r2SCAN ΔSCF on r2SCAN+rVV10 geometries predicts that a surface Ir atom (bonded to H and 9 Ir; level with the adsorbate-free surface's top heavy atom; one of 4 alike) beside reacted SiH3(NiPr2) (split into C6H14NSi (on Ir) and 3 × H (on Ir)) on bare Ir(111) (coverage 0.98 per nm²) (remark: its lab check passed, but had no case like this; other products may be lower) has an Ir 4f7/2 core-level binding energy (CLBE, Fermi-level reference, aligned to one measured peak) of 60.36 eV, an Ir 4f7/2 binding energy shift relative to the substrate peak of -0.45 eV, a ΔBE_initial(Ir 4f7/2) vs. substrate peak of -0.46 eV and an Ir 4f7/2 final-state shift vs. the substrate line of 0.01 eV.